We ran PBEsol on rescaled r²SCAN geometries on He at a vacancy trap on the Ti sublattice of titanium nitride (Fm-3m) (remark: not checked against measurements) and found that its base-10 logarithm of the number of vacancies per host atom needed to bind half of the helium atoms at 100 °C is -53.9, its base-10 logarithm of the number of vacancies per host atom needed to bind half of the helium atoms at 400 °C is -30.0 and its base-10 logarithm of the number of vacancies per host atom needed to bind half of the helium atoms at 800 °C is -18.9.